First-principles data

Q: What does HSE06 give for YZr2N3 (space group P-3m1)?
A: The single-crystal elastic constant C33 is 445.1 GPa, the single-crystal elastic constant C44 is 177.0 GPa, the ν_VRH is 0.218, the aggregate compressional wave velocity V_P is 8.149 km/s, the shear sound speed (polycrystalline) is 4.894 km/s and the Debye temperature from elastic wave velocities is 692.8 K.

Task: estimate the rVV10 result for Sn2HfSiO6 (space group R3) (-2% biaxial strain in the (0001) plane).
Answer: cell volume per atom 15.4 Å³/atom

Task: estimate the rev-vdW-DF2 result for InCu4Lu (space group No. 216) (+3.6% biaxial strain in the (001) plane).
Answer: cell volume per atom 15.8 Å³/atom

Q: What does MACE-MPA-0 (machine-learned potential) give for Cu3Ag2 (space group No. 166)?
A: The formation energy from the elements is 0.17 eV/atom.

Task: estimate the HSE06 result for In2WAsO8 (space group No. 65) (on the lattice of WIn2SbO8).
Answer: density of electronic states g(E) within roughly 0.4 eV on either side of the Fermi level 0.088 states/eV per atom

Task: estimate the WC result for Mo5Nb (space group No. 65).
Answer: density of electronic states g(E) within roughly 0.2 eV on either side of the Fermi level 0.545 states/eV per atom

Q: What does GW (G0W0@r²SCAN) give for kesterite ZnCu2SiTe4?
A: The calculated lowest direct band-gap energy E_dir is 1.220 eV.
In experiments on ZnCu2SiTe4 (stannite, I-42m), the band gap is 1.47 eV (300 K, direct).

Task: estimate the MACE-MPA-0 (machine-learned potential) result for Y6Si3TeS2 (space group No. 12).
Answer: formation energy from the elements -1.29 eV/atom